RuAu4 (R-3m) was studied in DFT-PBE, where its net magnetic moment μ equals 0.20 Bohr magnetons per atom.
Mn2PBr (R3m, rhombohedral) was studied in DFT-PBEsol, where its net magnetic moment μ equals 0.49 Bohr magnetons per atom.
Within hybrid DFT (HSE06), SrTi2HfO6 (R32) is found to have a net magnetic moment μ of 0.20 Bohr magnetons per atom.
Within LDA (VWN), NiBr2 (P-3m1) (started as C2/m) is found to have a net magnetic moment μ of 0.67 Bohr magnetons per atom.
Within DFT (r2SCAN), V3La2Na2O10 (I4/mmm, tetragonal) is found to have a net magnetic moment μ of 0.18 Bohr magnetons per atom.
Within LAK, Ni3Pt (P2/m, monoclinic) is found to have a net magnetic moment μ of 0.71 Bohr magnetons per atom. In experiments on Ni0.75Pt0.25 (alloy), the saturation moment per atom is 0.44 μB.
Within AM05, Cu2ZnSnO4 (P-3m1) (+2.25% biaxial strain in the (0001) plane, other dimensions held) is found to have a net magnetic moment μ of 0.00 Bohr magnetons per atom.
Ni2Pd4Fe3Si3 (P-3m1, trigonal) (at the lattice parameters of Fe3Co4Ni2Si3) was studied in AM05, where its net magnetic moment μ equals 0.58 Bohr magnetons per atom.